Computed values

With PBEsol on HSE06 geometries, we obtain for interstitial O in bixbyite In2O3 (Ia-3) (charge -1, spin 1/2, about C1 symmetry, nucleus: O with 4 In at 2.15 to 2.43 Å and 1 O at 2.23 Å, part of the defect and with the most spin) (remark: this charge is never the stable one) an isotropic ¹⁷O hyperfine coupling a of -26.9 MHz, an axial ¹⁷O hyperfine coupling b (A∥ = a + 2b) of -83.7 MHz, a quadrupole coupling eQVzz/h of ¹⁷O of -9.59 MHz and a net spin on the atom (in its Voronoi cell) of 0.543 electrons.

Calculations on S_{O} in low quartz (silica) (charge +1, spin 1/2, about C1 symmetry, nucleus: O with 2 Si at 1.62 Å, 2.93 Å from the atom with the most spin) with DD-PBE0 on HSE06 geometries yield an isotropic ¹⁷O hyperfine coupling a of -9.30 MHz, an axial ¹⁷O hyperfine coupling b (A∥ = a + 2b) of -2.96 MHz, a quadrupole coupling eQVzz/h of ¹⁷O of -5.40 MHz and a net spin on the atom (in its Voronoi cell) of 0.018 electrons.

Calculations on the (Si_{Ga}–Oᵢ) defect complex in InGaZnO₄ (IGZO) (#10) (Ga and Zn ordered in rows, charge 0, spin 1/2, about C1 symmetry, nucleus: O with 2 Ga at 1.82 to 2.11 Å and 2 Zn at 1.98 to 2.00 Å, 2.53 Å from the atom with the most spin) with HSE06 (remark: this charge is never the stable one) yield an isotropic ¹⁷O hyperfine coupling a of -12.5 MHz, an axial ¹⁷O hyperfine coupling b (A∥ = a + 2b) of -3.33 MHz, a quadrupole coupling eQVzz/h of ¹⁷O of -2.19 MHz, a field-gradient asymmetry η of 0.63, a net spin on the atom (in its Voronoi cell) of 0.018 electrons and a net s spin on the atom (in its PAW sphere) of 0.002 electrons.

With DD-PBE0 on HSE06 geometries, we obtain for Y on Hf's site in monoclinic HfO2 (P21/c) (charge 0, spin 1/2, about C1 symmetry, nucleus: O with 3 Hf at 2.04 to 2.15 Å, 2.69 Å from the atom with the most spin) (remark: a lower, rearranged state exists) an isotropic ¹⁷O hyperfine coupling a of -1.52 MHz, an axial ¹⁷O hyperfine coupling b (A∥ = a + 2b) of -3.74 MHz, a quadrupole coupling eQVzz/h of ¹⁷O of -0.56 MHz and a net spin on the atom (in its Voronoi cell) of 0.019 electrons.

With r2SCAN on HSE06 geometries, we obtain for Vac_{Al} in alpha-aluminum oxide (charge +3, spin 2, about C1 symmetry, nucleus: O with 4 Al at 1.86 to 1.97 Å, 2.33 Å from the atom with the most spin) (remark: a lower, rearranged state exists; the state is in doubt; the ground state is unsure; in a test radical the isotropic part was over 25% off the all-electron value) an isotropic ¹⁷O hyperfine coupling a of -6.36 MHz and an axial ¹⁷O hyperfine coupling b (A∥ = a + 2b) of -5.01 MHz.

With DD-PBE0 on HSE06 geometries, we obtain for P_{O} in MgO (magnesium oxide) (charge +2, spin 1/2, about C2 symmetry, nucleus: O with 6 Mg at 2.09 to 2.20 Å, 2.81 Å from the atom with the most spin, mean of 2 alike) (remark: this charge is never the stable one) an isotropic ¹⁷O hyperfine coupling a of -17.0 MHz, an axial ¹⁷O hyperfine coupling b (A∥ = a + 2b) of -8.23 MHz, a quadrupole coupling eQVzz/h of ¹⁷O of 1.01 MHz and a net spin on the atom (in its Voronoi cell) of 0.049 electrons.

With PBEsol on HSE06 geometries, we obtain for Al_{Ti} in rutile titanium dioxide (charge +1, spin 1, about Cs symmetry, nucleus: O with 2 Ti at 1.87 to 2.06 Å and 1 Al at 1.92 Å, 2.66 Å from the atom with the most spin) an isotropic ¹⁷O hyperfine coupling a of -5.09 MHz, an axial ¹⁷O hyperfine coupling b (A∥ = a + 2b) of 3.44 MHz, a quadrupole coupling eQVzz/h of ¹⁷O of -1.71 MHz and a net spin on the atom (in its Voronoi cell) of 0.084 electrons.

With r2SCAN on HSE06 geometries, we obtain for the (C_{N}–C_{N}) defect complex in sinoite (disilicon dinitride oxide) (charge +1, spin 1/2, about C1 symmetry, nucleus: O with 2 Si at 1.59 to 1.63 Å, 2.77 Å from the atom with the most spin) (remark: this charge is never the stable one; in a test radical the isotropic part was over 25% off the all-electron value) an isotropic ¹⁷O hyperfine coupling a of -26.7 MHz and an axial ¹⁷O hyperfine coupling b (A∥ = a + 2b) of -4.14 MHz.

Calculations on Ag_{Zn} in ZnO (zinc oxide) (charge 0, spin 1/2, about C3v symmetry, nucleus: O with 4 Zn at 1.97 Å, 4.96 Å from the atom with the most spin, mean of 3 alike) with DD-PBE0 on HSE06 geometries yield an isotropic ¹⁷O hyperfine coupling a of -2.22 MHz, an axial ¹⁷O hyperfine coupling b (A∥ = a + 2b) of -1.78 MHz, a quadrupole coupling eQVzz/h of ¹⁷O of -0.12 MHz and a net spin on the atom (in its Voronoi cell) of 0.009 electrons.

With DD-PBE0 on HSE06 geometries, we obtain for Mg on Ga's site in beta-Ga2O3 (C2/m) (charge 0, spin 1/2, on the Ga site with 6 O at a mean 2.00 Å, about C1 symmetry, nucleus: O with 3 Ga at 1.85 to 1.93 Å, 2.78 Å from the atom with the most spin) an isotropic ¹⁷O hyperfine coupling a of -4.33 MHz, an axial ¹⁷O hyperfine coupling b (A∥ = a + 2b) of -5.00 MHz, a quadrupole coupling eQVzz/h of ¹⁷O of 6.66 MHz and a net spin on the atom (in its Voronoi cell) of 0.025 electrons.

With PBEsol on HSE06 geometries, we obtain for F_{O} in monoclinic zirconium dioxide (#14) (charge 0, spin 1/2, on the O site with 3 Zr at a mean 2.09 Å, about C1 symmetry, nucleus: O with 4 Zr at 2.14 to 2.29 Å, 2.14 Å from the atom with the most spin) an isotropic ¹⁷O hyperfine coupling a of 1.50 MHz, an axial ¹⁷O hyperfine coupling b (A∥ = a + 2b) of -5.25 MHz, a quadrupole coupling eQVzz/h of ¹⁷O of 0.34 MHz and a net spin on the atom (in its Voronoi cell) of 0.064 electrons.

Calculations on a vacancy of Y in cubic Y2O3 (Ia-3) (charge +1, spin 1, on the Y site with 6 O at a mean 2.28 Å, about C1 symmetry, nucleus: O with 3 Y at 2.28 to 2.40 Å, with the most spin) with PBEsol on HSE06 geometries (remark: the state is in doubt) yield an isotropic ¹⁷O hyperfine coupling a of -10.3 MHz, an axial ¹⁷O hyperfine coupling b (A∥ = a + 2b) of -41.5 MHz, a quadrupole coupling eQVzz/h of ¹⁷O of -10.4 MHz and a net spin on the atom (in its Voronoi cell) of 0.596 electrons.